Simulation summary

r²SCAN+rVV10 predicts that rhombohedral AuSn<sub>2</sub>Sb in R3m has a shortest Au–Sn bond length of 2.68 angstrom and a shortest Sn–Sb bond length of 2.84 angstrom.

r²SCAN+rVV10 shifted to the HSE06 gap gives triclinic C2H10CeCl3O3 in #2 a n (λ = 589 nm, E at 39° to c) of 1.55, a refractive index at 589 nm in a direction 8° from the a axis of 1.58 and a 589 nm refractive index along an indicatrix axis inclined at 17° to b of 1.61.

r²SCAN gives La4Pt6O19 in I23 a density of states at the Fermi energy including spin-orbit interaction of 0.38 per eV per atom and a SOC-corrected cohesive energy of 5.26 eV atom⁻¹.

r²SCAN predicts that monoclinic LaCu<sub>2</sub>As<sub>2</sub>O<sub>4</sub>Te<sub>2</sub> in C2/m has a real dielectric function ε<sub>1</sub>(633 nm) of 13 and an optical dielectric constant (imaginary part, 633 nm) of 12.